formula; symmetry; theory; average volume per atom [A^3/atom]
Li₆TeS₂; I4/mmm, No. 139; HSEsol; 17.2
tetragonal double perovskite GaSr₂SbO₆; -; r²SCAN; 12.2
InK₂BrF₄; P4/mmm, No. 123; r²SCAN; 17.6
Fe₂RbBr₇; C2, No. 5; r2SCAN+rVV10; 32.0
half-Heusler LiMgBi; F-43m; r²SCAN; 25.9
KHgSb; P63/mmc; HSEsol; 33.9
double perovskite NbTmBa₂O₆; -; r²SCAN; 14.8
MgTlI₃; Pm3̄m, No. 221; r²SCAN; 38.3